DFT results

We ran r²SCAN on Cd6Co in R-3 (remark: doubtful: the cell isn't fully relaxed) and found that its volume is 20.3 Å³/atom.